Simulation summary

Task: estimate the HSE06 result for an O vacancy with added S near the interface of SiO2 on the polar faces of 4H-SiC (0.7 Å into the amorphous SiO2 from interface 2, the C face, (000-1), of 4H-SiC against SiO2) (remark: one site in one model; this method missed its lab check).
Answer: thermodynamic charge-state transition energy (+1/0) measured from the valence band top of 4H-SiC 0.09 eV